Computed values

* Sr₂H₃NO₆ (space group #189), Si_N, 25% Si: PBEsol cell spin magnetic moment 1 μ_B, maximum spin magnetic moment on a single atom 0.059 μ_B
* Rh₂RuZr₃ (space group #123), Mn_Ru, 1 in 4: PBEsol substitutional energy 0.82 eV
* Mn₃NbTi₂ (space group #123), vanadium atom occupying a titanium lattice site, 1 in 8: PBEsol average DOS within approximately ±0.4 eV of the Fermi level 0.877 states/eV per atom, spin polarization P close to the Fermi level -15.55 %, cell spin magnetic moment 2.549 μ_B, maximum spin magnetic moment on a single atom 0.493 μ_B
* LiK₂Sb (space group #63), V_K×, 32-atom cell: PBEsol (remark: doubtful: the moment doesn't fit the electron count, so bands are partly filled on this k-mesh) calculated max. energy gap near E_F 0.860 eV, calculated HOMO-LUMO energy gap ΔE_HL 0.000 eV
* NbSn2PtS8 (space group P2/m), sheet, 1 layer: r2SCAN+D3(BJ) enthalpy of formation -0.59 eV per atom
* Ru2RhCo2Al5 (space group P1), Ni substituting for Co (14-fold site), 1 in 6: MACE-MPA-0 (machine-learned potential) substitutional energy -0.23 eV
* In3Ga2P5 (space group C2), (100) surface, 18.0 Å film: PBEsol CBM depth below vacuum 3.56 eV
* Rh₃ScSi₇ (space group #167), In_Si (9-fold site), 1 in 28: rev-vdW-DF2 average DOS within approximately ±0.4 eV of the Fermi level 0.128 states/eV per atom
* Ru₅Nb₃B₂ (space group #127), Cl_B, 1 in 8: PBEsol substitutional energy 5.11 eV
* Zr₃Hf₂Sb₃ (space group #193), Hᵢ×, 32-atom cell: PBEsol average DOS within approximately ±0.4 eV of the Fermi level 0.764 states/eV per atom
* Al₂Si₂O₇ (010) surface (space group #14), 14.0 Å film: PBEsol surface formation energy 1.12 J/m^2
* In₃Al₅Pt₆Si (space group #146): LDA (remark: doubtful: it includes the strain energy of another functional's geometry) excess enthalpy over a mechanical mixture of R-3 Pt₆In₈Si and R-3 Pt₆Al₈Si 49.12 meV/atom
* AlTaB (001) surface (space group #63), 7.7 Å film: PBEsol surface formation energy 2.70 J/m^2
* CuPd₂ (space group #139): HSE06 calculated E_g 0.00 eV
* BaSF (100) surface (space group #12), 8.8 Å film: PBEsol E_vac − E_VBM 3.24 eV
* NiCoZr₃Si₃ (space group #38), Fe_Ni, 1 in 6: r2SCAN+rVV10 average DOS within approximately ±0.4 eV of the Fermi level 0.674 states/eV per atom
* CdZn₃Hg₂S₂Se₄ (space group #1): PBEsol (remark: doubtful: it relaxed to a cell whose proportions differ from the given one's by over 8%) v_L (polycrystal) 3.784 km s⁻¹, polycrystalline shear wave velocity 1.855 km s⁻¹, Debye temperature from elastic constants 214.8 K
* Nb₄Ba₅LiO₁₅ (space group #166), S_O (site 1 of 3), 1 in 15: PBEsol average DOS within approximately ±0.4 eV of the Fermi level 0.146 states/eV per atom
* AlInZr₂ (100) surface (space group #119), 6.2 Å film: r2SCAN surface formation energy 1.69 J/m^2
* TiWO3 (space group C2/m), (100) surface, 20.8 Å film: HSE06 calculated E_g 0.00 eV
* Ga₂Zn₂Mn₃ (100) surface (space group #12), 13.4 Å film: HSE06 (remark: doubtful: it includes the strain energy of another functional's geometry) surface formation energy 1.20 J/m^2
* Au₃Co₂Hf₃ (10-10) surface (space group #189), 18.0 Å film: vdW-DF-C09 average DOS within approximately ±0.2 eV of the Fermi level 0.618 states/eV per atom
* kesterite-type ZnCu₂GeTe₄, Ti_Cu (site 2 of 2), 1 in 8: LDA (remark: doubtful: it includes the strain energy of another functional's geometry) substitutional energy 0.09 eV
* TiCsSeS₂ (space group #2): PBEsol cell parameter a 6.242 Å, b lattice parameter 7.627 Å, length of lattice vector c 7.776 Å, density ρ 3.553 g/cm3, mean nearest-neighbor separation 2.552 Å, min. internuclear distance 2.281 Å
* Np₃ThO₄Se₄ (space group #107): MACE-MPA-0 (machine-learned potential) volume 18.1 Å^3/atom
* Ba₂H₂O₂ClI (space group #156), Se_Cl, 1 in 4: r2SCAN cell spin magnetic moment 0.990 μ_B, maximum spin magnetic moment on a single atom 0.466 μ_B
* Sn₂CdMgAs₄ (space group #82), Zn_Cd, 1 in 8: r2SCAN substitutional energy -0.13 eV
* BaSi₂TeO₈ (space group #12), Al_Si, 1 in 6: r2SCAN+D3(BJ) cell spin magnetic moment 1 μ_B, maximum spin magnetic moment on a single atom 0.749 μ_B
* stannite-type CdCu₂SiTe₄, Hg_Cd, 1 in 4: RS-DDH calculated max. energy gap near E_F 0.833 eV, calculated HOMO-LUMO energy gap ΔE_HL 0.833 eV
* Pt₂Hf₂Se₅Te₃ (space group #6), As_Se (site 3 of 5), 1 in 10: r2SCAN+D3(BJ) cell parameter a 6.317 Å, b lattice parameter 3.771 Å, length of lattice vector c 12.44 Å, mean dopant-site bond length (CN = 3) 2.621 Å, change in average atomic volume -1.601 %
* In₃Cu₂Au₃Pd (10-10) surface (space group #189), 13.2 Å film: PET-MAD-S 1.6 (machine-learned potential) surface formation energy 1.02 J/m^2
* β-molybdenum diboride (space group #166): rev-vdW-DF2 average DOS within approximately ±0.4 eV of the Fermi level 0.297 states/eV per atom